CoNi6Pd [No. 225] was studied in DFT-r2SCAN, where its volume equals 11.3 Å³ per atom.